Simulation summary

1. SmSI (0001) (R-3m) deposited on PbTi3O7 (001) (P21/m): r2SCAN+rVV10 with HSE06 band edges (remark: 4f levels left out) valence-band offset (SmSI minus PbTi3O7) 0.615 eV, conduction-band offset (SmSI minus PbTi3O7) 0.505 eV